clean surface of InGaZnO4 in the amorphous phase, surface Zn atom (bonded to 3 O, and to F of the adsorbate; 1.5 Å below the adsorbate-free surface's top heavy atom) beside intact adsorbed MoF6, areal coverage of 0.86 per square nanometer / r2SCAN+rVV10 (remark: one small patch, and a learned potential made the glass; partly dissociated, with a bond stretched by over 18%; a bond of the surface opens) / Zn-O bond length (min): 1.90 angstrom / longest Zn–O bond: 2.07 angstrom / interatomic distance of the Zn-F bond (substrate to adsorbate): 2.18 angstrom
hydroxylated wurtzite ZnO(0001), with 5.6 bridging OH per nm², surface Zn atom (bonded to 3 O, and to Cl of the adsorbate; 1.4 Å below the adsorbate-free surface's top heavy atom) beside the adsorbed product of the step O-H* + AlCl3 → O-AlCl2* + HCl, coverage 0.92 per nm² / r2SCAN+rVV10 (remark: the slab has an unscreened polarization field; the product may have lower forms) / Zn-O bond length (min): 1.92 angstrom / longest Zn–O bond: 1.94 angstrom / interatomic distance of the Zn-Cl bond (substrate to adsorbate): 2.47 angstrom